Simulation summary

cobalt monosilicide (CoSi) in #198, boron trapped by the silicon vacancy, B coordinated by 7 Co and 6 Si, vacancy formation energy included, B referenced to α-rhombohedral boron and removed Si to elemental Si / PBEsol on rescaled r²SCAN geometries (remark: not checked against measurements) / solution energy without ZPE correction 1.74 eV
moly disilicide (MoSi2) in #139, Ir_Si defect, chemical potentials bounded by the elemental phases or spontaneous vacancy formation, competing compounds not considered / optB86b-vdW on r²SCAN geometries (remark: not checked against measurements; may not be converged with the cell's size) / solution energy of Ir under Mo-rich conditions, relative to bulk Ir 2.23 eV / solution energy of Ir under Si-rich conditions, relative to bulk Ir 2.92 eV
cobalt interstitial in amorphous Si4O5N2, q = +1 e, Fermi level in mid-gap, arithmetic mean over the global-minimum sites of the cells / DD-PBE0 on r²SCAN geometries (remark: not checked against measurements; a learned potential made the glass) / insertion energy relative to an isolated Co atom -1.92 eV
zirconium(III) nitride (ZrN) in #225, O_i defect, ground-state configuration, O adjacent to 4 Zr and 4 N, for H2O reacting to give dissolved O and free H2 / r²SCAN (remark: not checked against measurements) / solution energy without ZPE correction 1.66 eV / E_sol (with ZPE) 1.48 eV